{"compound": "MgGa2Se4", "space_group": "I-42m", "method": "r2SCAN+rVV10", "total magnetic moment per atom [μB/atom]": 0.00}
{"compound": "potassium orthophosphate", "space_group": "#59", "method": "r²SCAN", "total magnetic moment per atom [μB/atom]": 0.00}